TiCu2Pt [P4mm]
functional: MACE-MPA-0 (machine-learned potential)
atomic volume: 14.1 A^3/atom

ScAlN2 [I41/amd, #141], -4.5% equibiaxial strain in (110)
functional: r²SCAN
strain energy: 79.73 meV/atom
average of the two in-plane principal stresses (tension taken as positive): -29.97 GPa

Co2Ni3Cu [P4/mmm, #123]
functional: r²SCAN
net magnetic moment μ: 0.94 μ_B/atom

Sn3TaC [Pm-3m, #221]
functional: HISS
lowest optical phonon frequency at Γ (imaginary shown as negative): -65.53 cm⁻¹

CoMoN2 [P63mc]
functional: HSE06
atomic volume: 10.3 A^3/atom

kesterite-type copper zinc tin sulphide, -2.4% equibiaxial strain in (001)
functional: HSE06
theoretical lowest direct band-gap energy E_dir: 1.326 eV

WVS2Se2 [P-6m2]
functional: LDA
theoretical band gap: 0.00 eV

K4Cu4SeS3 [Imm2, #44]
functional: PET-MAD-S 1.6 (machine-learned potential)
heat of formation: -0.86 eV atom⁻¹

InAlSe2 [Cc, #9]
functional: PBEsol
electron effective mass: 0.26 m_0

B2NP [P-4m2], -1% uniaxial strain along [001]
functional: PBEsol
strain energy: 1.243 meV/atom
uniaxial stress (tension positive): -4.532 GPa

Ta4SbAs7 [P1, #1]
functional: PET-MAD-S 1.6 (machine-learned potential)
incompressibility: 118 GPa

Y2BiO2 [I4/mmm, #139]
functional: SevenNet-l3i5 (machine-learned potential)
atomic volume: 20.7 A^3/atom